Calculated properties

According to DFT-PBEsol, a neutral oxygen interstitial defect (O_{i}) in Pt2RuTa (P4/mmm) (32 atoms per supercell) has an average DOS within approximately ±0.4 eV of the Fermi level of 0.573 states/eV per atom.

At the DFT-PBEsol level, boron-site aluminum (Al_{B}) in Fe5B2Si (I4/mcm) (sublattice concentration 1/8) (remark: doubtful: it relaxed to a cell whose proportions differ from the given one's by over 8%) shows an average DOS within approximately ±0.4 eV of the Fermi level of 0.909 states/eV per atom, a spin polarisation near the Fermi level of -37.94 %, a net spin magnetization integrated over the cell of 30.53 μB and a maximum site-projected spin moment of 1.950 μB.

According to optPBE-vdW, yttrium-site lead (Pb_{Y}) in ordered YAs0.5Sb0.5 (R-3m) (sublattice concentration 1/14) has an average DOS within approximately ±0.4 eV of the Fermi level of 0.231 states/eV per atom.

According to DFT-r2SCAN, a neutral platinum-on-silver antisite (Pt_{Ag}) in AgPdPtMg (Pmmm) (32 atoms per supercell) has an average DOS within approximately ±0.4 eV of the Fermi level of 0.462 states/eV per atom.

At the DFT-r2SCAN level, a neutral Co vacancy (next to 5 Ge and 8 Ni) in Co2Ni6SiGe3 (Pm) (24-atom cell) shows an average DOS within approximately ±0.4 eV of the Fermi level of 0.538 states/eV per atom.

At the optB86b-vdW level, tantalum-site indium (In_{Ta}) in 1T-tantalum disulphide (sublattice concentration 1/9) shows an average DOS within approximately ±0.4 eV of the Fermi level of 0.440 states/eV per atom.

At the DFT-r2SCAN level, Au substituting for Ag in AgTlO2 (R-3m) (6.25% Au) (remark: doubtful) shows an average DOS within approximately ±0.4 eV of the Fermi level of 0.233 states/eV per atom.

According to DFT-HSE06, TaNb14Sn (P4/mmm) has an average DOS within approximately ±0.4 eV of the Fermi level of 0.900 states/eV per atom.